First-principles data

| formula | space group | functional | screening wave vector [Å⁻¹] |
|---|---|---|---|
| ZnBeSi2N4 | No. 82 | a fit to the RPA's screening (on r2SCAN's bands) | 1.48 |
| O-form P2O5 | - | a fit to the RPA's screening (on r2SCAN's bands) | 1.41 |
| defect chalcopyrite CdGa2Se4 | - | a fit to the RPA's screening (on r2SCAN's bands) | 1.20 |
| Rb3Y2(AsO4)3 | C2/c | a fit to the RPA's screening (on r2SCAN's bands) | 1.32 |
| BeAlZrBO6 | No. 2 | a fit to the RPA's screening (on r2SCAN's bands) | 1.50 |
| Li8TiP4 | P42mc | a fit to the RPA's screening (on r2SCAN's bands) | 1.17 |
| B3NO6 | C2 | a fit to the RPA's screening (on r2SCAN's bands) | 1.20 |
| ZrSnS3 | No. 62 | a fit to the RPA's screening (on r2SCAN's bands) | 1.25 |
| YSiBO5 | C2/c | a fit to the RPA's screening (on r2SCAN's bands) | 1.55 |
| Li3GaP2 | No. 64 | a fit to the RPA's screening (on r2SCAN's bands) | 1.18 |
| MgSe | I4/mcm | a fit to the RPA's screening (on r2SCAN's bands) | 1.11 |
| Ca3N2 | C2/m | a fit to the RPA's screening (on r2SCAN's bands) | 1.25 |
| Na2CdZrO4 | P2/c | a fit to the RPA's screening (on r2SCAN's bands) | 1.37 |
| KCN | R3m | a fit to the RPA's screening (on r2SCAN's bands) | 1.37 |
| chalcopyrite ZnSiN2 | - | a fit to the RPA's screening (on r2SCAN's bands) | 1.47 |
| CaGa2P2 | No. 194 | a fit to the RPA's screening (on r2SCAN's bands) | 1.24 |
| NbO(PO4) | No. 2 | a fit to the RPA's screening (on r2SCAN's bands) | 1.33 |
| MgS | No. 176 | a fit to the RPA's screening (on r2SCAN's bands) | 1.15 |
| Bi2O3 | No. 167 | a fit to the RPA's screening (on r2SCAN's bands) | 1.31 |
| NaSbO3 | No. 15 | a fit to the RPA's screening (on r2SCAN's bands) | 1.34 |